{"formula": "PdFe", "sg": "R-3m", "case": "(11-20) surface, 8.1 Å film", "xc": "DFT-PBE", "total magnetic moment per atom [μB/atom]": 1.67}
{"formula": "MnFe2Ni3", "sg": "Pmmm", "case": "(110) surface, 8.1 Å film", "xc": "DFT-r2SCAN", "total magnetic moment per atom [μB/atom]": 1.90}